DFT results

r2SCAN predicts that Sc4As3Se in Cmmm has a crystal density of 4.905 g/cm³, an average nearest-neighbor distance ⟨dNN⟩ of 2.714 angstrom, a lattice parameter along the a axis of 7.745 angstrom, a unit-cell edge length b of 10.93 angstrom, a lattice parameter c of 3.866 angstrom and an avg. NN distance at the As site (6 neighbors) of 2.722 angstrom.
r2SCAN predicts that Mg2SnGeAs2P2 in C2 has a crystal density of 3.784 g/cm³, an average nearest-neighbor distance ⟨dNN⟩ of 2.443 angstrom, a lattice parameter along the a axis of 8.357 angstrom, a unit-cell edge length b of 11.32 angstrom, a lattice parameter c of 5.882 angstrom and a lattice angle β of the conventional cell of 134.5 °.
r2SCAN predicts that VZn3 in P6_3/mmc has a crystal density of 7.449 g/cm³, an average nearest-neighbor distance ⟨dNN⟩ of 2.672 angstrom, a lattice parameter along the a axis of 5.409 angstrom, a lattice parameter c of 4.348 angstrom and an avg. NN distance at the V site (12 neighbors) of 2.688 angstrom.
r2SCAN gives Sr8PtAu in C2/m a crystal density of 3.819 g/cm³, an average nearest-neighbor distance ⟨dNN⟩ of 3.007 angstrom, a lattice parameter along the a axis of 14.32 angstrom, a unit-cell edge length b of 9.006 angstrom, a lattice parameter c of 10.22 angstrom and a lattice angle β of the conventional cell of 133.9 °.